Simulation summary

Task: estimate the LDA result for a Si-on-Sb substitution in ordered InP₀.₅Sb₀.₅ [P3m1] ((0001)-oriented, in-plane biaxial strain of +0.5%, 1 of 9 sites doped).
Answer: lattice constant a 4.351 angstrom, unit-cell parameter c 7.111 angstrom, mean distance between the dopant and its 4 nearest neighbours 2.547 angstrom and volume change per atom -0.389 %